Simulation summary

Task: estimate the r2SCAN + transition-state theory with a kT/h prefactor result for regular O site near the interface between amorphous InGaZnO4 and amorphous HfO2 on top of it (0.7 Å into the amorphous HfO2 from interface 2, total charge +1, reaction: O-H → H on another O, sought towards the channel's middle) (remark: one path at one site in one model; not checked against measurements).
Answer: log10 of the zero-point-corrected reverse rate per second (at 125 °C) 6.8 and log10 of the zero-point-corrected reverse rate per second (at 400 °C) 9.5

Q: What does binary-encounter-Bethe (BEB) theory on Hartree-Fock orbitals with an ωB97M-V threshold give for gaseous LaCl (name: lanthanum monochloride) (remark: not checked against measurements; its ionization threshold is unsure; Hartree-Fock's electronic state may differ from DFT's; a ground state's spin is unsure; spin-contaminated)?
A: The total electron-impact ionization cross section at 50 eV is 11.4 Å², the total electron-impact ionization cross section at 70 eV is 10.9 Å², the total electron-impact ionization cross section at 100 eV is 9.90 Å², the total electron-impact ionization cross section at 200 eV is 7.17 Å², the total electron-impact ionization cross section at 500 eV is 3.95 Å² and the total electron-impact ionization cross section at 1000 eV is 2.33 Å².

Q: What does GGA-PBEsol give for Al self-diffusion along the Σ19 (331)[1-10] symmetric tilt grain boundary in fcc Al (remark: the same calculation in r2SCAN missed its lab check)?
A: The formation energy of the Al vacancy is 0.57 eV and the formation energy of the Al self-interstitial is 0.39 eV.

Q: What does B3LYP-D4/C-PCM give for the aqueous cleavage of the Si-O bond of Si(CH3)3-OSiH3 (a cluster model of a low-k organosilicate) by HF with acetic acid (explicit solvation by 3 extra waters, 1 molar etchant in preassociated form, direct channel, not via an adduct) (remark: this method missed its lab check)?
A: The Gibbs energy rise at 25 °C (between the two points that set ωB97M-V's barrier) is 101.0 kJ/mol.

Task: estimate the LAK result for Ni2TiSn (space group Fm-3m) (r2SCAN-optimized geometry) (remark: the lattice has imaginary phonons at 295 K in one or more functionals).
Answer: product ρλ of resistivity and mean free path (constant mean free path) 13.3 ×10⁻¹⁶ Ω m²

Task: estimate the scalar-relativistic LDA result for a pair of neutral Mg and Cu atoms in vacuum (lowest state found, referenced to the free atoms) (remark: not checked against measurements).
Answer: interaction energy (1.6 Å apart) 2.842 eV, interaction energy (1.8 Å apart) 0.318 eV, interaction energy (2 Å apart) -0.856 eV and interaction energy (2.2 Å apart) -1.320 eV

Task: estimate the RPBE on rescaled r2SCAN geometries result for a free-standing wire, 1.65 nm across and running along [100], of tungsten disilicide (WSi2) (space group I4/mmm) (wire stoichiometry W17Si34, 51 atoms in the 1D unit cell) (remark: not checked against measurements).
Answer: excess energy over the bulk crystal (0 K) 0.492 eV/atom and excess energy per nominal surface area (0 K) 2.37 J/m²

Task: estimate the PBEsol ΔSCF on r2SCAN+rVV10 geometries result for an O atom (bonded to 2 Si of the surface) of reacted RuO4 (split into O3Ru (on Ge and Si) and O (on Si)) on H-terminated Si0.5Ge0.5(100)-(2×1) (one H per dimer atom) (coverage 0.82 × 10¹⁴ cm⁻²) (remark: its lab check passed, but had no case like this; one random arrangement of the alloy; other products may be lower).
Answer: core-level O 1s binding energy (from the vacuum level of the adsorbate-free surface, calibrated to one measured line) 535.83 eV

Q: What does ωB97M-V//ωB97X-D3(BJ) give for the gas-phase dissociative ionization e⁻ + Cu(OH)(Me-amd) → Cu(Me-amd)⁺ + OH + 2 e⁻ (Me-amd: N,N'-dimethylacetamidinato) (remark: not checked against measurements)?
A: The thermochemical threshold energy at 0 K is 9.97 eV.

Task: estimate the r²SCAN result for an In atom (neighbours O at 2.12, 2.14, 2.15, 2.19 and 2.35 Å; H at 1.75 Å; nearest metal Ga at 2.97 Å; 1.75 Å from the defect) at interstitial H (charge -1; as H on metal; nearest metals In at 1.8 Å, In at 1.9 Å, Ga at 2.8 Å, In at 3.4 Å and Ga at 3.5 Å) in amorphous multicomponent oxide with In, Ga and Zn cations in a mole ratio of 2:1:1 (remark: not checked against measurements; a learned potential made the glass; usually not the lowest form at this charge; without the cell's charged background, about 0.2 eV higher per unit of positive charge; with the core hole its sign may differ).
Answer: initial-state In 1s binding-energy shift (relative to its element's mean in the defect-free film) -0.13 eV and initial-state In 1s binding-energy shift (relative to the same atom without the defect) -0.23 eV

Task: estimate the r2SCAN+rVV10 result for a shorted capacitor of wurtzite Al0.67Sc0.33N (0001) between SrO-ended SrNbO3(001) electrodes (8 cation planes thick, ordered alloy with zigzag chains of the rarer cation, cubic perovskite SrNbO3 strained to fit the film, abrupt single-domain model, planes counted from the interface that the polarization points away from) (remark: not checked against measurements; an electrode reconstructed).
Answer: out-of-plane polar cation-anion offset in cation plane 7 0.36 Å and out-of-plane polar cation-anion offset in cation plane 8 0.25 Å

Task: estimate the r2SCAN+rVV10 result for the reaction HF(g) → F(surface) + 1/2 H2(g) on clean TiN(100) surface after uptake of 11.2 F atoms/nm² (0.71 nm² surface cell) (remark: not checked against measurements; the slab may be too thin).
Answer: mean reaction energy (from zero up to this coverage) -1.50 eV

Task: estimate the scalar-relativistic PBE0 result for an isolated pair of neutral Fe and Au atoms (lowest electronic state found, classical scattering by the repulsive part of the potential, by centre-of-mass energy) (remark: not checked against measurements).
Answer: momentum-transfer cross section (at 100 eV) 4.39 Å², momentum-transfer cross section (at 300 eV) 2.79 Å², momentum-transfer cross section (at 1000 eV) 1.60 Å² and momentum-transfer cross section (at 3000 eV) 0.892 Å²

Q: What does optB88-vdW//rev-vdW-DF2 give for atomic O adsorbed on Ru/Si-terminated CsCl-type RuSi(110) (remark: the same calculation in rev-vdW-DF2 missed its lab check)?
A: The formation energy (against H2O(g) and H2(g)) is -0.33 eV.

Q: What does LAK on r2SCAN geometries give for an O atom (bonded to 2 Ga and 1 Zn; 3.08 Å from the defect) at an O vacancy holding two H (charge 0; as two H on metals; the missing O was bonded to 1 In, 1 Ga and 1 Zn; nearest metals Zn at 2.6 Å, In at 2.6 Å, Ga at 2.7 Å, Zn at 2.9 Å and Zn at 3.2 Å) in amorphous InGaZnO4 of low density (5.53 g/cm³) (remark: such values missed their lab check; a learned potential made the glass)?
A: The quadrupole coupling C_Q of ¹⁷O is 4.85 MHz.

Task: estimate the HSE06 ΔSCF on r2SCAN geometries result for an In atom (neighbours O at 2.04, 2.06, 2.12, 2.19 and 2.43 Å; nearest metal In at 3.13 Å; 2.64 Å from the defect) at an O vacancy (charge +2; the missing O was bonded to 4 In; nearest metals In at 2.5 Å, In at 2.6 Å, In at 2.6 Å, In at 2.8 Å and In at 3.3 Å) in amorphous-phase In2O3 (remark: not checked against measurements; a learned potential made the glass; without the cell's charged background, about 0.2 eV higher per unit of positive charge).
Answer: core-level In 3d binding-energy shift (relative to its element's mean in the defect-free film) 0.47 eV

Task: estimate the r2SCAN + Boltzmann transport with a constant mean free path result for B2 MgAg (space group Pm-3m) (r2SCAN structure) (remark: not checked against measurements).
Answer: transverse orbital magnetoresistance Δρ/ρ (averaged over three axes, with field times mean free path at 100 T nm) 0.44 %, transverse orbital magnetoresistance Δρ/ρ (averaged over three axes, with field times mean free path at 1000 T nm) 16 %, longitudinal orbital magnetoresistance Δρ/ρ (averaged over three axes, with field times mean free path at 100 T nm) 0.18 % and longitudinal orbital magnetoresistance Δρ/ρ (averaged over three axes, with field times mean free path at 1000 T nm) 6.5 %

Task: estimate the r²SCAN result for oxygen interstitial (O_i) in amorphous Ga-Zn oxide with Ga:Zn = 1:1 (charge 0, as a peroxide ion, with O bonded to Ga at 1.94 Å, Zn at 2.05 Å, Zn at 2.06 Å, and O bonded to Zn at 1.95 Å, Zn at 2.33 Å, Zn at 2.41 Å) (remark: a learned potential made the glass).
Answer: O-O bond length 1.483 Å, highest harmonic wavenumber of the defect's atoms, with the host held 865 cm-1 and mean Bader charge of that O -0.71 e

Q: What does optB88-vdW//rev-vdW-DF2 give for the reaction BO* → B* + O* on Rh(211) (remark: the same calculation in rev-vdW-DF2 missed its lab check)?
A: The activation barrier from the adsorbed reactant is 1.86 eV.

Task: estimate the r2SCAN+rVV10 result for tetrakis(dimethylamido)zirconium adsorbed on methylated amorphous SiO2 with 2.8 Si-CH3/nm² and 1.4 OH/nm² (model of SiOCH) (1.45 nm² supercell) (remark: one patch of a glass that a learned potential made; the slab may have a lower form).
Answer: shortest distance from the molecule's Zr to the surface's O 2.21 Å, shortest distance from the molecule's N to the surface's Si 1.95 Å, elongation of the molecule's most stretched Zr-N bond on adsorption 14 % and net Bader charge of the adsorbed molecule 0.04 e

Q: What does r²SCAN give for CaPtP (space group Pmc2_1) (crystal structure from r2SCAN, cell edges a, c, b in order of increasing length) (remark: its Fermi surface is small, so slight doping could change this greatly; it has a gap, or nearly one, in some functional, so may be no metal)?
A: The mean Fermi velocity is 2.07 ×10⁵ m/s.

Task: estimate the B3LYP-D4/C-PCM with no outer waters result for the aqueous [FeF3(H2O)2]⁻ ion (trigonal bipyramidal, quintet).
Answer: highest harmonic wavenumber 3838 cm-1

Task: estimate the r2SCAN with HSE06 band edges result for As on O's site in HfO2 (space group P42/nmc) (remark: the host's gap may be too narrow; this method missed its lab check).
Answer: transition level above valence band (+5/+1) 3.29 eV, transition level below conduction band (+5/+1) 3.07 eV, transition level above valence band (+1/-1) 3.56 eV and transition level below conduction band (+1/-1) 2.80 eV

Q: What does rev-vdW-DF2 give for MoOBr3* dissociation to MoBr3* + O* at the (111) surface of molybdenum (remark: this method puts whole depositions too far uphill)?
A: The reaction energy (each species adsorbed separately) is -1.67 eV.

Task: estimate the r2SCAN ΔSCF result for C_{i} in diamond-cubic germanium (at the measured lattice, charge 0, atom: Ge with 4 Ge at 2.47 to 2.56 Å, 3.9 Å from the defect) (remark: such values missed their lab check; the ground state's spin is unsure; one k-point can split like atoms by about 0.3 eV).
Answer: core-level Ge 2p binding-energy shift (relative to the perfect crystal) 0.02 eV, initial-state part of the Ge 2p shift (relative to the perfect crystal) 0.06 eV and final-state (screening) part of the Ge 2p shift (relative to the perfect crystal) -0.04 eV

Task: estimate the DD-r2SCAN result for Ag_{Ga} in wurtzite gallium(III) nitride (space group P6_3mc) (lowest-energy structure taken separately for each charge) (remark: not checked against measurements).
Answer: lowest principal value of the elastic dipole (positive if it expands the crystal) (charge 0) 8.1 eV, middle principal value of the elastic dipole (positive if it expands the crystal) (charge 0) 8.1 eV and highest principal value of the elastic dipole (positive if it expands the crystal) (charge 0) 12.9 eV

Task: estimate the CCSD(T)//ωB97X-D3(BJ) result for the gas-phase addition MoO2F2 + SiH4 → MoH(O)(SiH3O)F2 (remark: not checked against measurements).
Answer: reaction enthalpy at 298 K -30.4 kJ/mol

Task: estimate the binary-encounter-Bethe (BEB) theory on Hartree-Fock orbitals with an ωB97M-V threshold result for gaseous Ti(OEt) (name: ethoxotitanium) (remark: not checked against measurements; Hartree-Fock's electronic state may differ from DFT's; a ground state's spin is unsure).
Answer: peak total electron-impact ionization cross section 11.4 Å² and electron energy at the peak of the ionization cross section 72 eV

Q: What does RPBE give for the Σ9 (221)[1-10] symmetric tilt grain boundary in fluorite CoSi2 (remark: not checked against measurements; may include another fault beside the boundary; a lower structure may exist)?
A: The work of separation is 2.13 J/m².

Q: What does ωB97X-D3(BJ) give for gaseous CoCp(NH3)⁺ (quartet, cation of: ammine(cyclopentadienyl)cobalt)?
A: The zero-point energy is 3.359 eV.

Q: What does PBEsol ΔSCF on r2SCAN+rVV10 geometries give for a C atom (in CH3; bonded to 3 H, and to Ir of the surface; one of 2 alike) of reacted GaMe3 (split into CH3Ga (on Ir) and 2 × CH3 (on Ir)) on p(2×2)-O/Ir(111) (0.25 ML, fcc hollow) (coverage 0.98 × 10¹⁴ cm⁻²) (remark: its lab check passed, but had no case like this; other products may be lower)?
A: The core-level C 1s binding energy (from the Fermi level, calibrated to one measured line) is 282.79 eV.

Task: estimate the PBE0-D3(BJ)//ωB97X-D3(BJ) result for the gas-phase dissociative electron attachment e⁻ + AlMe(NH2) → AlMe + NH2⁻ (remark: not checked against measurements).
Answer: thermochemical threshold energy at 0 K 2.49 eV